Computed values

| formula | symmetry | case | functional | electronic density of states near the Fermi level (within about 0.4 eV) [states/eV per atom] |
|---|---|---|---|---|
| HfTaSe₄ | P3̄m1, trigonal | neutral Ta vacancy (V(Ta)), 24 atoms/cell | optB88-vdW | 0.343 |
| ScAuGe | P6₃mc, hexagonal | neutral Sc vacancy (V(Sc)), 36 atoms/cell | PBEsol | 0.256 |
| ZrHfCN | R3m, rhombohedral | W substituting for Zr (W(Zr)), 25% W doping | PBEsol | 0.276 |
| C15 ZrV₂ | Fd3̄m, cubic | Sc substituting for Zr (Sc(Zr)), 1/8 substitution | vdW-DF-C09 | 1.925 |